the reaction MoCl4(g) + Si2H6(g) → Mo(s) + 2 SiCl2(g) + 3 H2(g); RPBE//rev-vdW-DF2 (remark: this method missed its lab check, putting depositions too far uphill); ZPE-uncorrected reaction energy (electronic energies only) 0.41 eV; reaction free energy ΔG(T = 200 °C, pi = 1 bar for each gas) -1.48 eV; reaction free energy ΔG(T = 300 °C, pi = 1 bar for each gas) -1.83 eV; reaction free energy ΔG(T = 400 °C, pi = 1 bar for each gas) -2.18 eV